Computed values

At the r2SCAN meta-GGA level, Sb substituting for Te in cubic ZnTe (zinc telluride) (F-43m) (charge -1) shows a separation between the antimony atom and each of its 4 nearest zinc atoms of 2.55 Å and a radial force constant kr between Sb and each of its 4 nearest Zn neighbours of 6.0 eV/Å².